| crystal | symmetry | case | method | remark | migration energy ΔEm [eV] | pressure derivative of the migration barrier, dE_m/dP [Å³] | biaxial strain sensitivity of the activation energy for migration, (001) plane, tension positive [meV/%] | dE_m/dε (uniaxial stress ∥ [100], tensile ε > 0) [meV/%] |
|---|---|---|---|---|---|---|---|---|
| HfSiO4 | I41/amd, tetragonal | interstitial H (H_i) diffusion, path: the lowest for long-range travel, charge -1 | DFT-PBEsol | not checked against measurements | 0.44 | -1.1 | 0 | 0 |